Calculated properties

Task: estimate the evGW@r2SCAN result for AgCNO (P21/m).
Answer: calculated minimum direct band gap 6.052 eV

Task: estimate the r2SCAN result for indium vanadate-III (at 15 gigapascals).
Answer: calculated minimum direct band gap 2.455 eV

Task: estimate the HSE06+D3(BJ) result for C5H6N2O5 (P-1).
Answer: calculated minimum direct band gap 3.893 eV and harmonic mean of the directional hole effective masses 2.270 mₑ

Task: estimate the PBEsol result for 9R-barium metasilicate (under biaxial strain of +1.5% in the (0001) plane).
Answer: calculated minimum direct band gap 3.490 eV

Q: What does DSH give for yttrium chloride (YCl3) (Pmmn)?
A: The calculated minimum direct band gap is 6.896 eV and the median ħω of optical transitions is 12.43 eV.

Q: What does HSE06 give for rubidium uranate (Rb2UO4) (I4/mmm)?
A: The calculated minimum direct band gap is 4.020 eV and the harmonic mean of the directional hole effective masses is 2.722 mₑ.

Task: estimate the evGW0@PBEsol result for CdCu2Ga2S6Zn (P1).
Answer: calculated minimum direct band gap 1.302 eV

Q: What does HSEsol+SOC give for TlSe-type GaInSe2 (I4/mcm) (+3.6% biaxial strain parallel to (001), zero out-of-plane strain)?
A: The calculated minimum direct band gap is 0.324 eV, the E_strain is 12.66 meV/atom and the mean in-plane stress (negative in compression) is 2.071 GPa.